Simulation summary

1. Ti2FeNiIr2In2 (P-4m2): DFT-r2SCAN Ti-3d N(EF) per eV per Ti atom 0.48, Fe-3d N(EF) per eV per Fe atom 0.65, Ni-3d N(EF) per eV per Ni atom 0.79, Ir-5d N(EF) per eV per Ir atom 0.40, In-5s N(EF) per eV per In atom 0.026, In-5p N(EF) per eV per In atom 0.22
2. NbFe4Pt5 (P4/mmm): DFT-r2SCAN 4d orbital population per Nb atom (occupied states) 4.2, occupied Nb 4d band centre relative to EF -2.76 eV, 3d orbital population per Fe atom (occupied states) 6.5, occupied Fe 3d band centre relative to EF -3.34 eV, 5d orbital population per Pt atom (occupied states) 9.0, occupied Pt 5d band centre relative to EF -3.89 eV
3. CaMg3Ni8 (R3m): DFT-r2SCAN E_f -0.14 eV/atom
4. Ba6Sn2NF (Fm-3m): r²SCAN+rVV10 αs (opaque sample) 62 %, VLT (10 nm film) 37 %, absorptive part ε2 of the interband dielectric function averaged from 800 to 2500 nm 11
5. La2CoNi (P21/m): DFT-r2SCAN cell volume per atom 23.8 Å3/atom
6. MgIn12Bi6 (R-3m): r²SCAN+rVV10 distance between nearest indium atoms 3.00 Å, closest Mg–Bi contact distance 3.08 Å
7. C16H12BrNO (P-1): r²SCAN+rVV10 shifted to the HSE06 gap refractive index at 589 nm in a direction 30° from the a axis 1.74, 589 nm refractive index along an indicatrix axis inclined at 23° to b 2.00, refractive index at 589 nm at 28° to the c axis 2.06
8. Pt4Cu3Al (I4/mmm): DFT-r2SCAN average Bader charge of Pt -0.82 e, average Bader charge of Cu 0.37 e, average Bader charge of Al 2.20 e